Simulation summary

Task: estimate the HSE06 hybrid DFT result for Al2Co2MoNi (I4mm) (remark: doubtful: it relaxed to a cell whose proportions differ from the given one's by over 8%).
Answer: atomic volume 12.5 Å³ per atom

Q: What does HSE06 hybrid DFT give for P4Ta (C2/c)?
A: The ΔEf is -0.38 eV atom⁻¹.

Q: What does SevenNet-l3i5 (machine-learned potential) give for AgCdLiSe3SiTe (P1)?
A: The GH is 11.86 GPa, the isotropic Young's modulus in the Voigt–Reuss–Hill (VRH) scheme is 31.87 GPa, the maximum zone-centre phonon frequency ω_max of the modelled cell is 395.6 cm⁻¹, the energy of mixing ΔE_mix (reference states: Ag2CdSiSe3Te and Li2CdSiSe3Te, both in space group Cm) is -1.251 meV per atom, the Poisson's ratio from the Hill-averaged bulk and shear moduli is 0.344 and the polycrystalline longitudinal sound velocity is 3.238 km s⁻¹.

Q: What does r2SCAN meta-GGA give for AgInAt4 (I-4) (-0.8% biaxial strain in the (001) plane)?
A: The atomic volume is 45.9 Å³ per atom.

Task: estimate the OFR2 result for NbRu2Ti (P4/mmm).
Answer: atomic volume 14.9 Å³ per atom

Q: What does LDA (VWN) give for 3R-tungsten disulfide?
A: The computed band-gap energy is 0.94 eV.
Measurements on WS2 (R3m) find an optical gap of 2.07 eV (3R).

Q: What does DFT (PBEsol) give for Nb2V3Ni (R-3m)?
A: The lowest ω_opt(Γ) (< 0 if imaginary) is 140.0 cm⁻¹.

Task: estimate the DFT (PBEsol) result for Co3RuPd4Si4 (I-42m).
Answer: electronic DOS in a window of about ±0.4 eV centered on the Fermi energy 0.865 states/eV per atom, DOS spin polarization near EF -20.61 %, GH 57.75 GPa, isotropic Young's modulus in the Voigt–Reuss–Hill (VRH) scheme 158.4 GPa, maximum zone-centre phonon frequency ω_max of the modelled cell 428.6 cm⁻¹ and maximum site-projected spin moment 0.488 μB